Simulation summary

## α-cristobalite SiO2(101) slab bearing 4.9 single silanols (≡Si-OH) per square nanometer of surface, band of the O-H stretch of weakly hydrogen-bonded OH bonded to Si (the higher in wavenumber of 2 such; 2 modes per cell) at the reacting site before the step Mo(CO)6 → Mo(CO)5* + CO, 1.6 nm² per periodic cell
PBEsol results
remark: not checked against measurements
IR intensity per cell with the field normal to the surface: 3.6 km/mol